compound; symmetry; system; method; calculated band gap [eV]
ZnN2; No. 12; -; HSEsol+SOC; 0.00
MgZrO3; No. 99; cell parameters taken from MgTiO3; MS2; 2.12